Er1 Fe3 N4 in Amm2 was studied in DFT (r2SCAN), where its energy of formation equals -0.55 eV/atom. Cs<sub>31</sub>Ti<sub>8</sub>O<sub>31</sub> in P1 was studied in r2SCAN+U (remark: the magnetic order is undecided), where its net moment equals 0.01 μB/atom. Within diffusion Monte Carlo on cohesion (with LDA's fixed nodes, against r2SCAN), Be<sub>8</sub>SiC<sub>5</sub> in P-4m2 is found to have a correction by diffusion Monte Carlo to the cohesive energy of -0.25 eV per atom. Within DFT (r2SCAN), Zr2TiN4 in C2/m is found to have a density of 5.97 g/cm³, an energy above competing phases of 61 meV/atom, a cohesive energy of 6.74 eV/atom and a states at Fermi level of 0.04 per eV per atom. Within PBEsol+DMFT at 600 K with a fixed double counting, paramagnetic, CrRu<sub>3</sub> in P6<sub>3</sub>/mmc (double counting: fixed, bands: pbesol, kelvin: 600) is found to have a paramagnet's gap by DMFT of 0.0 eV, a mass enhancement by DMFT of 1.26, an electronic heat capacity coefficient γ by DMFT, per formula unit of 13.9 mJ/(mol K²), a paramagnet's largest lasting local moment along one axis by DMFT of 0.50 μB and a largest instantaneous local moment along one axis by DMFT of 2.16 μB. Within DFT (r2SCAN), ZrTiCu<sub>2</sub>Al<sub>2</sub> in I-42d is found to have a volume of 17.1 Å³/atom. Within DFT (r2SCAN), ZrTiVMn<sub>2</sub>Ni in Cm is found to have an energy of formation of -0.21 eV/atom. Pt<sub>3</sub>Ge<sub>5</sub> in C2/m was studied in DFT (r2SCAN), where its volume equals 18.0 Å³/atom. Al2ZrN3 in P63mc was studied in DFT (r2SCAN), where its density equals 4.59 g/cm³, its energy above competing phases equals 301 meV/atom, its cohesive energy equals 5.98 eV/atom and its states at Fermi level equals 0.25 per eV per atom. Fe<sub>2</sub>O(SO<sub>4</sub>)<sub>2</sub>·8H<sub>2</sub>O in P-1 was studied in r2SCAN+U, where its energy of formation equals -1.26 eV/atom. Within hybrid DFT (HSE06), TcAs3 in Pnma is found to have an energy given off on taking up O2 of 3.91 eV per molecule and a mass that the first step takes up as O2 of 11.2 %. CuIn<sub>2</sub> in Pnma (ISPIN = 1) was studied in DFT (r2SCAN), where its density equals 8.09 g/cm³, its cohesive energy equals 2.85 eV/atom and its states at Fermi level equals 0.355 per eV per atom. Within r2SCAN+rVV10, Y<sub>3</sub>CuAs<sub>2</sub>O<sub>2</sub> in R3m is found to have a volume of 18.1 Å³/atom. Within r2SCAN+rVV10, Nb3As4 in Cm is found to have a volume of 17.7 Å³/atom. ZrTaB<sub>2</sub> in P2<sub>1</sub>/m (ISPIN = 1) was studied in DFT (r2SCAN), where its density equals 9.93 g/cm³, its cohesive energy equals 7.30 eV/atom and its states at Fermi level equals 0.33 per eV per atom. Within DFT (r2SCAN), La<sub>3</sub>Co<sub>2</sub>C<sub>3</sub> in Pm is found to have an energy of formation of -0.12 eV/atom. Na5LaO4 in Pmmn was studied in r2SCAN0, where its theoretical band gap equals 4.39 eV. DyV<sub>8</sub>O<sub>12</sub> in I4<sub>1</sub>/amd was studied in r2SCAN+U, where its bulk modulus equals 186 GPa. In experiments on GeSe (orthorhombic, Pnma), the band gap is 1.16 eV. GeSe (germanium(II) selenide) in Pmn2<sub>1</sub> was studied in optB86b-vdW, where its theoretical band gap equals 0.58 eV. MgZrTe<sub>3</sub> in R-3 was studied in r2SCAN+rVV10, where its net moment equals 0.00 μB/atom. half-Heusler lanthanum platinum bismuthide was studied in DFT (r2SCAN), where its energy given off on taking up N2 equals 1.02 eV per molecule and its mass that the first step takes up as N2 equals 2.6 %. MoAgAsS in P-6m2 was studied in r2SCAN+rVV10, where its volume equals 18.1 Å³/atom. La<sub>2</sub>VO<sub>5</sub> in Pnma was studied in r2SCAN+U (remark: the magnetic order is undecided), where its net moment equals 0.00 μB/atom. Ba<sub>3</sub>RhSe<sub>5</sub> in P-62c was studied in DFT (r2SCAN), where its volume equals 28.5 Å³/atom. Within DFT (r2SCAN), GeIr<sub>2</sub>O<sub>5</sub> in P1 is found to have a density of 10.55 g/cm³, an energy above competing phases of 82 meV/atom, a cohesive energy of 5.17 eV/atom and a states at Fermi level of 0.36 per eV per atom. CsNa2YBi2 in P2/c was studied in DFT (r2SCAN), where its net moment equals 0.00 μB/atom. Experimentally, NbO2 (I41/a) has a density of 5.9 g/cm³ (X-ray). NbO<sub>2</sub> (niobium(IV) oxide) in I4/mmm was studied in r2SCANh, where its theoretical least direct gap equals 1.30 eV, its density equals 5.19 g/cm³ and its energy above competing phases equals 197 meV/atom. Li<sub>4</sub>Fe<sub>3</sub>CoAs<sub>4</sub> in P-42m was studied in DFT (r2SCAN), where its volume equals 15.4 Å³/atom. Cu<sub>3</sub>PS<sub>4</sub> (copper(I) tetrathiophosphate) in Pmn2<sub>1</sub> (light: 520, lifetime: 1, gap: HSE06, bands: semilocal) was studied in a photovoltaic cell's simulation (drift-diffusion, with HSE06's gap and AMSET on r2SCAN's bands), where its cell efficiency under the laser at 520 nm equals 42.1 %, its open-circuit voltage under the laser at 520 nm equals 1.63 V, its short-circuit current per watt under the laser at 520 nm equals 355 mA/W and its fill factor under the laser at 520 nm equals 73 %. Within r2SCAN+rVV10, RhNb2O7 in C2/c is found to have a volume of 11.3 Å³/atom. Within DFT (r2SCAN), Ca<sub>7</sub>Ni<sub>13</sub> in Cmcm is found to have a theoretical band gap of 0.00 eV. Ti5MoC2N4 in P-3m1 was studied in DFT (r2SCAN), where its shear modulus equals 208 GPa and its Young's modulus equals 506 GPa.